Simulation summary

| compound | space group | case | theory | average nearest-neighbor distance [Å] | minimum first-shell coordination distance d_min of Cr [Å] | longest Cr–neighbour distance in the first coordination sphere [Å] |
|---|---|---|---|---|---|---|
| Ga2CrMn | Fm-3m, no. 225 | +1.5% shear deformation between [110] and [001] | DFT (LDA) | 2.509 | 2.511 | 2.544 |